compound & symmetry & case & method & remark & result \\
\hline
orthorhombic InZr$_4$Sc & Cmmm, orthorhombic & - & PET-MAD-S 1.6 (machine-learned potential) & - & G$_{VRH}$ 30.70 GPa; modulus of elasticity (Hill average) 80.84 GPa; Poisson's ratio (Hill) 0.317; polycrystalline P-wave velocity 4.261 km/s; transverse wave speed c$_T$ in a polycrystalline solid 2.207 km/s; elastic Debye temperature θ$_D$ 258.5 K \\
monoclinic ordered ZnInAsSe$_{0.5}$S$_{0.5}$ & Pm, monoclinic & - & LDA & - & computed energy gap 0.00 eV \\
tetragonal Ni$_2$W & I4/mmm, tetragonal & at the lattice parameters of NbNi$_2$ & r2SCAN & - & density of electronic states g(E) within roughly 0.2 eV on either side of the Fermi level 0.594 states/eV per atom; Fermi velocity averaged over the Fermi surface 1.701 10⁵ m/s; second-order elastic constant C$_{11}$ 216.9 GPa; second-order elastic constant C$_{12}$ 226.8 GPa; second-order elastic constant C$_{13}$ 138.3 GPa; second-order elastic constant C$_{33}$ 401.4 GPa \\
orthorhombic Pb$_2$ZnBeAs$_4$ & Ama2, orthorhombic & - & MS1 & doubtful: it includes the strain energy of another functional's geometry & configurational energy (I-42m ordering taken as zero) 14.62 meV atom⁻¹ \\
tetragonal Rh$_4$Cr & I4/m, tetragonal & -3% equibiaxial strain in (001) & MACE-MPA-0 (machine-learned potential) & - & V/N 13.4 Å^3/atom \\
tetragonal ordered CuS$_{0.25}$Te$_{0.75}$ & P4mm, tetragonal & - & TPSS & - & density of electronic states g(E) within roughly 0.2 eV on either side of the Fermi level 0.572 states/eV per atom \\
monoclinic NiRu$_4$Si$_5$ & C2/m, monoclinic & - & SevenNet-l3i5 (machine-learned potential) & - & enthalpy of formation -0.56 eV atom⁻¹ \\
orthorhombic ZnCo & Pmmn, orthorhombic & at the lattice parameters of PdZn & PBEsol & - & density of electronic states g(E) within roughly 0.2 eV on either side of the Fermi level 0.919 states/eV per atom; Fermi velocity averaged over the Fermi surface 2.767 10⁵ m/s; DOS spin polarization near E$_F$ -59.73 %; highest spin moment of any atom 1.596 μB \\